First-principles data

compound	symmetry	functional	net spin moment [μ_B/atom]
LuTa3O9	No. 11	DFT (r2SCAN)	0.00
half-Heusler NbIrGe	No. 216	DFT (r2SCAN)	0.00
Ir3ZnGa2	No. 164	revTPSS	0.00
KCu4Se3	No. 123	DFT (r2SCAN)	0.00
Be2SiC2	No. 185	DFT (r2SCAN)	0.00
Be2AlGeSiN5	No. 9	HSEsol	0.00
xenotime-type scandium arsenate	-	DFT (r2SCAN)	0.00
KNi2Si2F	No. 139	DFT (r2SCAN)	0.00